Calculated properties

| Formula | Symmetry | Functional | Birefringence Δn | Refractive index n |
|---|---|---|---|---|
| hexagonal KAs₄O₆I | P6/mmm, #191 | r2SCAN, of the electrons alone, at long wavelengths | 0.382 | 2.024 |
| trigonal Rb₂CuRhBr₆ | P3̄m1, #164 | r2SCAN, of the electrons alone | 0.313 | 2.231 |